Task: estimate the PBEsol result for F6Mg2Sr (P-31m) (remark: doubtful).
Answer: m_h* (harmonic average over directions) 5.708 m_e

Q: What does PBEsol give for SSe4Sr5 (I4/mmm)?
A: The m_h* (harmonic average over directions) is 0.425 m_e, the modulus of rigidity (Hill average) is 30.17 GPa, the modulus of elasticity (Hill average) is 74.47 GPa, the elastic stiffness coefficient c11 is 84.62 GPa and the elastic stiffness coefficient c12 is 40.00 GPa.

Task: estimate the mBJ result for BiLaO6PbSn (R3) (remark: doubtful).
Answer: m_h* (harmonic average over directions) 3.823 m_e

Task: estimate the r2SCAN result for AlGaInP3 (Cm).
Answer: m_h* (harmonic average over directions) 0.293 m_e and E_mix (ref. InGa2P3 and InAl2P3, both C2/m) -2.838 meV atom⁻¹

Task: estimate the LDA (VWN) result for AsSSbSe2 (Cm) (remark: doubtful: the gap is so narrow that the bands may be inverted).
Answer: m_h* (harmonic average over directions) 0.386 m_e

Q: What does mTASK give for a sheet of WSSe (Pnnm) (3 layers)?
A: The m_h* (harmonic average over directions) is 0.809 m_e.

Task: estimate the PBEsol result for AgCd2GaS4 (I-42m).
Answer: m_h* (harmonic average over directions) 0.377 m_e, modulus of rigidity (Hill average) 19.59 GPa, modulus of elasticity (Hill average) 53.49 GPa, elastic stiffness coefficient c11 82.69 GPa and elastic stiffness coefficient c12 59.15 GPa

Task: estimate the OFR2 result for Al3In3SSeTe4 (Cm) (remark: doubtful).
Answer: m_h* (harmonic average over directions) 0.728 m_e

Task: estimate the r²SCAN+D3(BJ) result for AsCsK2O4 (I-42m) (remark: doubtful).
Answer: m_h* (harmonic average over directions) 3.455 m_e

Q: What does mBEEF give for AgCaS3Y (P2_1/m)?
A: The m_h* (harmonic average over directions) is 0.646 m_e.

Task: estimate the mBEEF result for Al2BaS4 (P4/nbm) (remark: doubtful).
Answer: m_h* (harmonic average over directions) 1.201 m_e

Q: What does SOGGA give for N8Si5Sn (F-43m)?
A: The m_h* (harmonic average over directions) is 0.861 m_e, the highest Γ-point phonon frequency of the simulation cell is 1027 cm⁻¹ and the E_mix (ref. Si3N4 and Sn3N4, both Fd-3m) is 71.59 meV atom⁻¹.

Task: estimate the WC result for Ag3AlO6Sc2 (C2/m) (remark: doubtful).
Answer: m_h* (harmonic average over directions) 2.151 m_e

Task: estimate the PBEsol result for AgCuK4Sb2 (C2/m).
Answer: m_h* (harmonic average over directions) 1.353 m_e, modulus of rigidity (Hill average) 9.35 GPa, modulus of elasticity (Hill average) 24.19 GPa, highest Γ-point phonon frequency of the simulation cell 232.1 cm⁻¹, E_mix (ref. K2AgSb and K2CuSb, both Cmcm) 0.996 meV atom⁻¹ and Poisson's ratio (Hill) 0.293

Task: estimate the r2SCAN result for GePb2SSn2Te4 (Imm2).
Answer: m_h* (harmonic average over directions) 0.095 m_e, median optical transition energy 1.948 eV and E_mix (ref. Sn2Ge3STe4 and Sn2Pb3STe4, both Cm) -9.304 meV atom⁻¹

Q: What does SCAN give for Cs2H4Pd (P4_2/mnm) (remark: doubtful)?
A: The m_h* (harmonic average over directions) is 8.402 m_e.